DFT results

clean MgO(100) surface with an adsorbed In_2 cluster, lowest flat-lying form; r²SCAN+rVV10; shortest In-In bond length in the cluster: 3.00 Å; shortest interatomic distance to O in the surface: 2.44 Å; net Bader charge of the cluster: -0.09 e; cluster net spin magnetic moment from Hirshfeld analysis: 1.4 μ_B; cluster–support adhesion energy, E$_{adh}$ (gas-phase cluster fixed in the adsorbed geometry as reference, positive for binding): 1.62 eV
clean ZrN(100) surface with an adsorbed In_3 cluster, lowest flat-lying form; r²SCAN+rVV10; shortest In-In bond length in the cluster: 3.19 Å; shortest interatomic distance to N in the surface: 2.38 Å; net Bader charge of the cluster: -0.79 e; cluster net spin magnetic moment from Hirshfeld analysis: 0.0 μ_B; cluster–support adhesion energy, E$_{adh}$ (gas-phase cluster fixed in the adsorbed geometry as reference, positive for binding): 5.71 eV
6-atom In cluster on Ru(0001), with a full layer of H in fcc hollows, lowest heaped or upright form; r²SCAN+rVV10; shortest In-In bond length in the cluster: 3.07 Å; shortest interatomic distance to H in the surface: 2.09 Å; net Bader charge of the cluster: 1.99 e; cluster net spin magnetic moment from Hirshfeld analysis: 0.0 μ_B; cluster–support adhesion energy, E$_{adh}$ (gas-phase cluster fixed in the adsorbed geometry as reference, positive for binding): 7.76 eV
In_4 cluster supported on a MoS$_{2}$ monolayer, lowest flat-lying form; r²SCAN+rVV10; shortest In-In bond length in the cluster: 2.99 Å; shortest interatomic distance to S in the surface: 2.73 Å; net Bader charge of the cluster: 0.84 e; cluster net spin magnetic moment from Hirshfeld analysis: 0.0 μ_B; cluster–support adhesion energy, E$_{adh}$ (gas-phase cluster fixed in the adsorbed geometry as reference, positive for binding): 2.10 eV